Compound  Space group  Method  Calculated band gap E_g [eV]
IrSb3Se3S5  Cm, No. 8  r2SCAN-L  0.00